compound  symmetry  case  functional  electronic density of states near the Fermi level (within about 0.4 eV) [states/eV per atom]
GeSi3C3Sn  P1  N substituting for C (site 6 of 6), 1 in 12  DFT-HSE06  0.088